In31OsTe16S32(20-1) surface [Cm]
functional: r²SCAN+rVV10
γ_surf: 0.57 J m-2

Fe5GaAl4 [P4/mmm], (103) surface
functional: r2SCAN meta-GGA
γ_surf: 1.73 J m-2

Ca5Al6O14(001) surface [Cmc2_1]
functional: r2SCAN meta-GGA
remark: may be polar
γ_surf: 1.46 J m-2

Cu3TaTe4(312) surface [I-42m]
functional: r²SCAN+rVV10
remark: may be polar
γ_surf: 0.29 J m-2

BaMg(SeO3)2(001) surface [P2_1/c]
functional: r²SCAN+rVV10
γ_surf: 0.52 J m-2

K3BiO4 [P-1], (011) surface
functional: r2SCAN meta-GGA
γ_surf: 0.37 J m-2

tetragonal Mo2B [I4/mcm], (101) surface
functional: r2SCAN meta-GGA
γ_surf: 3.20 J m-2

Mo2AlGe3(1-22) surface [P1]
functional: r2SCAN meta-GGA
γ_surf: 1.69 J m-2

hexagonal Pd2As(20-21) surface
functional: r2SCAN meta-GGA
γ_surf: 0.78 J m-2

2H-MoSeS [P63mc], (10-15) surface
functional: r²SCAN+rVV10
remark: may be polar
γ_surf: 1.14 J m-2

BaWO3 [Pm-3m], (210) surface
functional: r²SCAN+rVV10
γ_surf: 1.54 J m-2

WBe12(112) surface [I4/mmm]
functional: r2SCAN meta-GGA
γ_surf: 2.58 J m-2